First-principles data

Compound  System  Functional  A_iso(¹³C) [MHz]  ¹³C anisotropic hyperfine parameter b (A∥ = a + 2b) [MHz]  Atomic spin population (Voronoi partitioning) [electrons]  Integrated s spin density inside the atomic PAW sphere [electrons]  l = 1 component of the spin population in the atom's PAW sphere [electrons]
4H-SiC  B_i, 4H polytype, charge +2, spin 1/2, about C3v symmetry, nucleus: C with 4 Si at 1.87 to 1.90 Å, 4.49 Å from the atom with the most spin, mean of 3 alike  DFT-HSE06  10.4  1.01  0.011  0.002  0.005